DFT results

Compound; Symmetry; Case; Method; Remark; Result
Ni2Cr3O12; P2_1/c; -; r²SCAN; -; mean atomic volume 12.8 Å³/atom
PbZr3O8; I-42m; -; r²SCAN; -; ΔHf -3.00 eV per atom
scheelite-type lutetium arsenate; -; -; r²SCAN; -; "mass density 7.76 g/cm^3; decomposition energy ΔEd (compound minus competing phases) 8 meV atom⁻¹; cohesive energy 5.67 eV per atom"
YPd4Cu6Au2; Immm; (001) surface; RPBE; on the YPd2Au2 side of (001), C next to Pd, O to Au and Y; "dissociative adsorption barrier of gas-phase CO2 (RPBE) 1.26 eV; DFT-RPBE energy of side-by-side CO2 dissociation products 0.57 eV; RPBE transition-state energy for CO2 dissociation 1.26 eV"
CuTi15O32; C2/m; -; r2SCANh; -; mean atomic volume 10.3 Å³/atom
AgCdBeBS4; I-4; (110) surface; r2SCAN+rVV10; -; surface energy σ 0.60 J m⁻²
Sr3CuNb2O9; C2/m; -; r2SCAN+U+rVV10; -; magnetization M 0.00 Bohr magnetons per atom
AgHg(BF4)F6; R-3; -; r2SCAN+rVV10; -; bulk modulus 24 GPa
Ta2Ga5Al; P-4m2; -; r2SCAN+rVV10; -; ΔHf -0.27 eV per atom
TiIrGe; F-43m; -; r²SCAN; with most of the surface rearranged; "area-weighted mean surface energy from the Wulff construction 1.53 J m⁻²; flatness of the equilibrium crystal habit 1; elongation of the Wulff shape 1; sphericity (Wulff construction) 0.97; formation energy at a particle size of 5 nm -0.535 eV per atom"
Sr7Cu6Ti6O17S6; Immm; -; r2SCAN+U; -; ΔHf -2.56 eV per atom
Ir2Si; P4/nmm; (110) surface; r²SCAN; perhaps lowered by a distortion; surface energy σ 1.54 J m⁻²
CuRhO2; P6_3/mmc; (10-12) face; r2SCAN+U; -; surface energy σ 1.54 J m⁻²
NiPt3Al6; P-3m1; -; r²SCAN; -; ΔHf -0.95 eV per atom
delta′-strontium metasilicate; P2_1/c; -; r²SCAN; -; theoretical energy band gap 5.48 eV
La4Rh2Au; I-42d; -; r2SCAN+rVV10; -; bulk modulus 61 GPa